{"compound": "K2PdTeSe", "space_group": "Imm2", "method": "vdW-DF3-opt2", "volume [Å³ per atom]": 29}
{"compound": "Sc₁₄Os₃Te₈", "space_group": "No. 128", "method": "r2SCAN+rVV10", "volume [Å³ per atom]": 24}
{"compound": "LiW₃O₈", "space_group": "No. 2", "method": "DFT (r2SCAN)", "volume [Å³ per atom]": 11}
{"compound": "HfTa₆TeO₂₀", "space_group": "No. 115", "method": "hybrid DFT (HSE06)", "volume [Å³ per atom]": 14}
{"compound": "Re3CoOs", "space_group": "Pmma", "method": "DFT (r2SCAN)", "volume [Å³ per atom]": 14}
{"compound": "GaAl₃As₄", "space_group": "No. 121", "method": "hybrid DFT (HSE06)", "volume [Å³ per atom]": 23}
{"compound": "CaGeTe₂", "space_group": "No. 6", "method": "r2SCAN+rVV10", "volume [Å³ per atom]": 31}
{"compound": "ReAlSi", "space_group": "P4/nmm", "method": "hybrid DFT (HSE06)", "volume [Å³ per atom]": 13}